DFT results

[DFT (LDA)] WMo2 intermetallic (P-3m1), (10-10) surface plane, 3.8 Å film: E_vac − EF = 4.4 eV
[DFT-PBEsol] HfZr2N3 (Immm), (010) surface, 4.5 Å film: E_vac − EF = 2.7 eV